compound, space group, functional, result
zirconium silicon telluride (ZrSiTe), P4/nmm, r2SCAN+rVV10, mean surface energy of the equilibrium morphology 0.55 J/m2; percentage area of the main crystallographic form in the equilibrium habit 71 %; flatness of the equilibrium crystal habit 5.01; elongation of the equilibrium morphology 1; sphericity of the Wulff shape 0.62; 5 nm particle formation energy -0.770 eV per atom
Hg₃Na₂Y₂, I4/mmm, r2SCAN+rVV10, mean surface energy of the equilibrium morphology 0.49 J/m2; percentage area of the main crystallographic form in the equilibrium habit 60 %; flatness of the equilibrium crystal habit 3.25; elongation of the equilibrium morphology 1; sphericity of the Wulff shape 0.74; 5 nm particle formation energy -0.270 eV per atom
Au₃Li₅NaSn₃, P3m1, r2SCAN+rVV10, mean surface energy of the equilibrium morphology 0.55 J/m2; percentage area of the main crystallographic form in the equilibrium habit 51 %; flatness of the equilibrium crystal habit 2.01; elongation of the equilibrium morphology 1; sphericity of the Wulff shape 0.81; 5 nm particle formation energy -0.400 eV per atom
ordered Cs₀.₅K₀.₅MgF₃, Cmcm, r2SCAN+rVV10, mean surface energy of the equilibrium morphology 0.34 J/m2; percentage area of the main crystallographic form in the equilibrium habit 61 %; flatness of the equilibrium crystal habit 3.04; elongation of the equilibrium morphology 1.03; sphericity of the Wulff shape 0.71; 5 nm particle formation energy -3.507 eV per atom
KHf2V3O12, R-3c, r2SCAN, mean surface energy of the equilibrium morphology 0.57 J/m2; percentage area of the main crystallographic form in the equilibrium habit 86 %; flatness of the equilibrium crystal habit 1; elongation of the equilibrium morphology 1.04; sphericity of the Wulff shape 0.85; 5 nm particle formation energy -2.904 eV per atom
Mo₃Ta₂Te₁₀, C2/m, r2SCAN+D4, mean surface energy of the equilibrium morphology 0.31 J/m2; percentage area of the main crystallographic form in the equilibrium habit 59 %; flatness of the equilibrium crystal habit 3.34; elongation of the equilibrium morphology 1; sphericity of the Wulff shape 0.72; 5 nm particle formation energy -0.249 eV per atom
scandium sesquitelluride (Sc₂Te₃), P2₁/m, r2SCAN+rVV10, mean surface energy of the equilibrium morphology 0.47 J/m2; percentage area of the main crystallographic form in the equilibrium habit 27 %; flatness of the equilibrium crystal habit 1.5; elongation of the equilibrium morphology 1.08; sphericity of the Wulff shape 0.87; 5 nm particle formation energy -1.292 eV per atom
Ga₃In₂La₃O₁₂, Ia3̄d, r2SCAN, mean surface energy of the equilibrium morphology 1.39 J/m2; flatness of the equilibrium crystal habit 1; elongation of the equilibrium morphology 1; 5 nm particle formation energy -2.560 eV per atom